First-principles data

formula	symmetry	method	relative energy of the rock-salt form by the RPA [meV per atom]
zinc-blende gallium nitride	-	the RPA on a second structure type (on r2SCAN's orbitals)	464
zinc-blende gallium bismuthide	F-43m, no. 216	the RPA on a second structure type (on r2SCAN's orbitals)	120
wurtzite boron phosphide	-	the RPA on a second structure type (on r2SCAN's orbitals)	1216